r2SCAN+D3(BJ) predicts that a 2D slab of Janus SnSSe in P3m1, no. 156 (5 layers) (remark: doubtful) has a conduction band minimum below the vacuum level of 6.12 eV.

DFT-LDA predicts that MnFe3B2 in Fmm2, no. 42 has a net magnetization of 0.53 μB per atom.

PET-OMat-S (machine-learned potential) gives substitutional silicon on the aluminum site in AuAlAsBr in Cc, no. 9 (1 in 8) a ΔE_sub of 1.70 eV.

DFT (PBE) predicts that InLiO in P4/mmm, no. 123 has a unit cell dimension a of 3.033 Å, a c of 4.528 Å, a calculated density of 5.491 g cm⁻³, a mean nearest-neighbour distance of 2.184 Å and a separation of the closest pair of atoms of 2.145 Å.

r2SCAN meta-GGA gives ordered LiBa0.5Ca0.5H3 in Fm-3m, no. 225 a formation energy of -0.58 eV/atom.

DFT (PBEsol) gives Li5NCl2(11-20) in R-3m, no. 166 (5.4 Å film) a conduction band minimum below the vacuum level of 1.55 eV.

MACE-MPA-0 (machine-learned potential) predicts that SiGe5N8 in Cc has an arithmetic mean of the Voigt and Reuss shear moduli of 85.70 GPa and a Young's modulus E in the Hill approximation of 218.6 GPa.

r2SCAN meta-GGA predicts that Tl2As2TiS6(10-10) in P-3, no. 147 (11.4 Å film) has a conduction band minimum below the vacuum level of 3.92 eV.